DFT results

Task: estimate the rev-vdW-DF2 result for Sb2Te3 in #166 (tetradymite structure, in tension along [10-10], other stresses relaxed) (remark: past the first instability in r2SCAN+rVV10).
Answer: true stress σ at a tensile strain of 7.5% 3.28 GPa, true stress σ at a tensile strain of 10% 3.93 GPa, true stress σ at a tensile strain of 12.5% 4.19 GPa, true stress σ at a tensile strain of 15% 4.60 GPa, true stress σ at a tensile strain of 17.5% 4.99 GPa and true stress σ at a tensile strain of 20% 5.38 GPa

Task: estimate the optB86b-vdW on r2SCAN geometries result for Fe diffusion by exchange with a vacancy in NiSi2 in #225 (on Ni's site, paired with a vacancy of Ni, rich limits set by the pure elements or spontaneous vacancies, ignoring other compounds) (remark: the same calculation in r2SCAN missed its lab check; diffusion in real samples may be far faster).
Answer: diffusion activation energy at the equilibrium vacancy concentration under Ni-rich conditions 6.36 eV and diffusion activation energy at the equilibrium vacancy concentration under Si-rich conditions 5.38 eV

Task: estimate the PBEsol ΔSCF on r2SCAN geometries result for Li incorporated on the In sublattice in InP (charge -2, atom: In with 4 P at 2.52 to 2.58 Å, 4.1 Å from the defect) (remark: such values missed their lab check, which had only other elements; one k-point can split like atoms by about 0.3 eV).
Answer: In 3d core-level shift relative to the perfect crystal -0.53 eV

Task: estimate the optB88-vdW//rev-vdW-DF2 result for the reaction AlH3(N(CH3)3)* → AlH3* + N(CH3)3* on Al/Rh-terminated RhAl(110) precovered with 15.8 Al per nm² (1.01 nm² cell) (remark: the same calculation in rev-vdW-DF2 missed its lab check on clean surfaces' barriers; the surface itself rearranges; an adsorbed state may be short-lived; the barrier may be too high, as the path starts above the reactants' lowest state).
Answer: forward activation barrier from the adsorbed reactant 0.75 eV

Q: What does r2SCAN-D4//ωB97X-D3(BJ) give for the hmds⁻ + GeH3 channel of dissociative electron attachment to gaseous GeH3(hmds) (hmds: bis(trimethylsilyl)amido) (remark: not checked against measurements)?
A: The 0 K thermochemical limit for the reaction is 1.04 eV.

Task: estimate the DFT-HSE06 result for N on P's site next to interstitial H in zinc-blende GaP in F-43m (charge 0, spin 1/2, about C3v symmetry, nucleus: P with 4 Ga at 2.33 to 2.36 Å, 2.33 Å from the atom with the most spin, mean of 3 alike) (remark: the isotropic part lacks core polarization).
Answer: smallest-magnitude principal value of the ³¹P hyperfine tensor 44.0 MHz, intermediate-magnitude principal value of the ³¹P hyperfine tensor 47.4 MHz and ³¹P A-tensor principal component of greatest magnitude 82.7 MHz

Q: What does DD-RSH-CAM give for Li incorporated on the Mg sublattice in Zn7MgSe8 in #216 (an ordered alloy) (remark: a further charge may be stable; this method missed its lab check)?
A: The highest stable defect charge state is 1 e and the lowest stable charge state is -1 e.

Task: estimate the LAK with a full core hole on r2SCAN geometries result for an O atom (of a hydroxyl; neighbours Ga at 1.86 Å (which has 4 O), Ga at 2.04 Å (5 O); H at 1.007 Å; 1.01 Å from the defect) at interstitial H (charge +1; as a hydroxyl; nearest metals Ga at 2.3 Å, Ga at 2.5 Å, Zn at 2.6 Å, Ga at 2.6 Å and Zn at 3.1 Å) in amorphous Ga-Zn-O with Ga:Zn = 5:1 (remark: such values missed their lab check; a learned potential made the glass).
Answer: O K-edge NEXAFS onset shift referenced to the same atom without the defect 1.81 eV and centre-of-gravity shift of the O K-edge absorption spectrum with respect to the same atom in the defect-free cell 1.32 eV